Calculated properties

intermetallic NiPd9Sn2 in P-3m1, double counting: fixed, bands: r2scan, kelvin: 600 by r²SCAN+DMFT at 600 K with a fixed double counting -> smaller of the magnetic-ion shares of the valence and conduction band edge states in DMFT, taken as 0 when no gap exists or a wide band sets it 0.00 %
Sr6(O2)7 in P2_1/m by r2SCAN -> formation energy per atom -1.87 eV/atom